{"formula": "amorphous SiO2 surface with an OH density of 4.1 nm⁻²", "case": "reaction OH* + tBuCOOH → O2CtBu* + H2O (tBuCOOH = pivalic acid), 1.45 nm² supercell", "xc": "r²SCAN+rVV10", "remark": "one patch of a glass that a learned potential made; the saddle covers only part of the step; the slab has a lower form", "H–O separation at the saddle point for the bond that forms [Å]": 1.47, "Si–O separation at the saddle point for the bond that forms [Å]": 1.99, "O–H separation at the saddle point for the bond that breaks [Å]": 1.03, "Si–O separation at the saddle point for the bond that breaks [Å]": 1.71, "TS imaginary frequency (lower bound) [cm⁻¹]": 55, "zero-point energy of the transition state less that of the separated reactants [eV]": 0.04}